Simulation summary

Compound & System & Theory & Remark & ΔΔE_ads vs. clean surface (positive = weaker binding) [eV] \\
\hline
N$_{2}$H$_{4}$ adsorbed on the MeCp-precovered Ru(0001) surface (1.9 MeCp/nm²) & slab area 1.59 × 10⁻¹⁴ cm² per cell & rev-vdW-DF2 & this method missed its lab check on clean surfaces; the clean surface's cell may differ in width & 0.61 \\
CH$_{3}$O adsorbate on Mo(321) precovered with acetylacetonate (acac) at an areal density of 1.8 nm⁻² & 1.67 nm² cell, acac: acetylacetonate & optB88-vdW//rev-vdW-DF2 & the same calculation in rev-vdW-DF2 missed its lab check on clean surfaces; the layer has a lower arrangement that the search missed; the clean surface's cell may differ in width & -0.04 \\
Ni(iPr-amd)2 adsorbed on Al/Ni-terminated NiAl(110) precovered with 4.9 C2H5 per nm² & 1.64 nm² cell, iPr-amd: N,N'-diisopropylacetamidinate & r2SCAN+rVV10//rev-vdW-DF2 & the same calculation in rev-vdW-DF2 missed its lab check on clean surfaces; it binds differently on the clean surface & 1.23 \\
Ru(acac)2(CO)2 adsorbed on Al-terminated RuAl(100) precovered with 14.9 Al per nm² & 1.61 nm² cell, acac: acetylacetonate & RPBE//rev-vdW-DF2 & the same calculation in rev-vdW-DF2 missed its lab check on clean surfaces; the program warned about an electronic state; an adsorbed state may be short-lived; the layer is metastable; the clean surface was searched harder than the layer; it binds differently on the clean surface & 2.71 \\
Pt(CH$_{3}$)$_{2}$(CO)$_{2}$ adsorbate on the Si-terminated (011) surface of PtSi (axis setting b < a < c) precovered with 15.8 Si atoms per nm² & slab area 1.58 × 10⁻¹⁴ cm² per cell & rev-vdW-DF2 & this method missed its lab check on clean surfaces; the surface itself rearranges; it may split as it lands; the search may have missed a lower arrangement of the layer & 0.26 \\
SiH$_{3}$SiH$_{2}$ on Co/Si-terminated CoSi(100) at an EtCp precoverage of 1.9 per nm² & slab area 1.56 × 10⁻¹⁴ cm² per cell & r2SCAN+rVV10//rev-vdW-DF2 & the same calculation in rev-vdW-DF2 missed its lab check on clean surfaces; the slab's lower magnetic state isn't used; the clean surface's cell may differ in width & 0.00 \\
adsorbed SiCl on the Si-terminated (110) surface of Mo$_{3}$Si at a preadsorbed Si coverage of 14.8 atoms nm⁻² & slab area 1.35 × 10⁻¹⁴ cm² per cell & rev-vdW-DF2 & this method missed its lab check on clean surfaces; the layer has a lower arrangement that the search missed; the clean surface was searched harder than the layer & 0.58 \\
NO adsorbed on the Rh(111) surface with 1.9 preadsorbed Cp ligands per nm² & slab area 1.57 × 10⁻¹⁴ cm² per cell & RPBE//rev-vdW-DF2 & the same calculation in rev-vdW-DF2 missed its lab check on clean surfaces; the clean surface's cell may differ in width & -0.01 \\